Simulation summary

We ran r2SCAN+U+rVV10 shifted to the HSE06 gap on TlPbTiBr6 [P1] and found that its theoretical absorption threshold measured from the band-gap energy is 0.12 eV, its photon energy hν at the 10 per micron onset of direct absorption is 3.92 eV, its α_direct at λ = 589 nm is 0.00 per μm and its photovoltaic efficiency limit of a 0.5 μm film from direct optical transitions is 5.8 %.
We ran r2SCAN+rVV10 shifted to the HSE06 gap on RaPb2Se3 [Immm] and found that its theoretical absorption threshold measured from the band-gap energy is 0.13 eV, its photon energy hν at the 10 per micron onset of direct absorption is 2.22 eV, its α_direct at λ = 589 nm is 2.1 per μm and its photovoltaic efficiency limit of a 0.5 μm film from direct optical transitions is 19.6 %.
We ran r2SCAN shifted to the HSE06 gap on CsBiUO6 [Imma] and found that its theoretical absorption threshold measured from the band-gap energy is 0.43 eV, its photon energy hν at the 10 per micron onset of direct absorption is 2.94 eV, its α_direct at λ = 589 nm is 0.00 per μm and its photovoltaic efficiency limit of a 0.5 μm film from direct optical transitions is 8.3 %.
When CaMg5P4 [P-3m1] is calculated with r2SCAN shifted to the HSE06 gap, the theoretical absorption threshold measured from the band-gap energy is 0.90 eV, the photon energy hν at the 10 per micron onset of direct absorption is 3.15 eV, the α_direct at λ = 589 nm is 0.00 per μm and the photovoltaic efficiency limit of a 0.5 μm film from direct optical transitions is 4.2 %.